Task: estimate the r2SCAN+SOC result for neutral Pd on the La site (15-fold site) in La₃Pd [Cmcm] (24-atom cell, Pd-rich).
Answer: E_f -0.02 eV

Q: What does DFT-HSE06 give for neutral interstitial Si in Sr₂Zn₃Ga₄Si [P4̄m2] (30-atom cell, from the pure elements) (remark: doubtful: it includes the strain energy of another functional's geometry)?
A: The E_f is 2.45 eV.